transition-state theory on r²SCAN+rVV10 predicts that the reaction Ru(EtCp)(dmpd) → C14H19Ru* + H* (by C-H scission; Ru(EtCp)(dmpd) = (2,4-dimethylpentadienyl)(ethylcyclopentadienyl)ruthenium) at a full inhibitor layer of butanethiol (bound by BuSH → C4H9S* + ½ H2; 6.1 per nm²), less one molecule per cell, on pristine Cu(111) (1.48 nm² cell, gas at 10 Pa) (remark: not checked against measurements; an unconfirmed saddle; with estimated vibrations) has a Arrhenius activation energy of the reaction from the adsorbed state (250 °C) of 3.07 eV, a log10 of the prefactor of the reaction from the adsorbed state in s⁻¹ (250 °C) of 14.1, a log10 of the rate constant of the reaction from the adsorbed state in s⁻¹ (250 °C) of -15.5 and a log10 of the reaction probability per collision (250 °C) of -29.4.
transition-state theory on rev-vdW-DF2//r²SCAN+rVV10 predicts that the reaction [C4H11O3Si]H* + Hf(NMe2)4 → [C4H11O3Si]Hf(NMe2)3* + HNMe2 (Hf(NMe2)4 = tetrakis(dimethylamido)hafnium) at a full inhibitor layer of butyltrihydroxysilane (bound by Si(nBu)(OH)3 → SiC4H11O3* + ½ H2; 5.1 per nm²) on pristine Ru(0001) (1.57 nm² cell, gas at 10 Pa) (remark: not checked against measurements; a product has no bond to the surface, and might desorb; an unconfirmed saddle; the separated products may be too high; with estimated vibrations) has a log10 of the net rate per site in s⁻¹, ignoring competing reactions (150 °C) of -19.8, a log10 of the net rate per site in s⁻¹, ignoring competing reactions (250 °C) of -17.3 and a log10 of the net rate per site in s⁻¹, ignoring competing reactions (350 °C) of -15.6.
r²SCAN+rVV10 gives the reaction MoO2Cl2 → MoO2Cl2* (between the inhibitors) at a full inhibitor layer of isopropanol (bound by iPrOH → C3H7O* + ½ H2; 5.0 per nm²), less one molecule per cell, on clean (100)-oriented TiN surface (1.78 nm² cell) (remark: not checked against measurements) a reaction energy (from the separated reactants to the adsorbed products) of -4.01 eV.
transition-state theory on HSE06-D3(BJ)//r²SCAN+rVV10 gives the reaction MoCl5 → MoCl4* + Cl* at a full inhibitor layer of butylphosphonic acid (bound by BuPO3H2 + OH* → PC4H10O3* + H2O; 1.4 per nm²) on amorphous WO$_{3}$ with an OH density of 4.1 nm⁻², as a model of native W oxide (1.46 nm² cell, gas at 10 Pa) (remark: not checked against measurements; from a constrained structure, not a true saddle; one patch of a glass that a learned potential made; the top may be a constrained point on the way into the layer; with estimated vibrations) a log10 of the rate constant of the reaction from the adsorbed state in s⁻¹ (400 °C) of 7.0.
transition-state theory on optB88-vdW//r²SCAN+rVV10 predicts that HfCl4 adsorbed on a full inhibitor layer of CF3C2H4SH (bound by CF3C2H4SH + OH* → C3H4SF3* + H2O; 3.3 per nm²), less one molecule per cell, on amorphous HfO2 with 6.7 OH per nm² (1.19 nm² cell) (remark: not checked against measurements; one patch of a glass that a learned potential made; with estimated vibrations) has a Arrhenius activation energy of molecular desorption (250 °C) of 1.54 eV, a log10 of the rate constant of molecular desorption in s⁻¹ (150 °C) of -1.1, a log10 of the rate constant of molecular desorption in s⁻¹ (250 °C) of 2.4 and a log10 of the rate constant of molecular desorption in s⁻¹ (350 °C) of 4.8.
transition-state theory on r²SCAN+rVV10 gives the reaction MoF6 → MoF5* + F* at a full inhibitor layer of butanal (bound by butanal → C4H7O* + ½ H2; 4.0 per nm²) on pristine W(110) (1.48 nm² cell, gas at 10 Pa) (remark: not checked against measurements; from a constrained structure, not a true saddle; the adsorbed precursor is ionized, so this holds only at about one per cell; the product can fall back, so it assumes a further step that takes 1 s; the top may be a constrained point on the way into the layer; with estimated vibrations) a log10 of the net rate per site in s⁻¹, ignoring competing reactions (250 °C) of 3.3, a log10 of the net rate per site in s⁻¹, ignoring competing reactions (400 °C) of -0.2 and a log10 of the net rate per site in s⁻¹, ignoring competing reactions (550 °C) of -2.5.
r²SCAN+rVV10 gives the reaction MoO2Cl2 → MoO2Cl* + Cl* at a full inhibitor layer of (dimethylamino)trimethylsilane (bound by SiMe3(NMe2) + H* → SiC3H9* + C2H7N; 2.8 per nm²) on ZnO(0001) (wurtzite, hydroxylated, bridging OH 5.6/nm²) (1.44 nm² cell) (remark: not checked against measurements; a product has no bond to the surface, and might desorb; a surface atom is drawn up, over an unknown barrier; the polar slab has an unscreened field) a reaction energy (from the separated reactants to the adsorbed products) of -0.72 eV.
transition-state theory on ωB97M-V//r²SCAN+rVV10 gives the reaction O-H* + Hf(MeCp)2Me(OMe) → O-Hf(MeCp)2(OMe)* + CH4 (Hf(MeCp)2Me(OMe) = methoxo(methyl)bis(methylcyclopentadienyl)hafnium) on (101) face of α-cristobalite (SiO$_{2}$) bearing 4.9 single silanol groups per square nanometer (1.63 nm² cell, gas at 10 Pa) (remark: r2SCAN+rVV10 missed its lab check on sticking probabilities; an upper limit; with estimated vibrations) a log10 of the rate constant of the reaction from the adsorbed state in s⁻¹ (250 °C) of 2.1.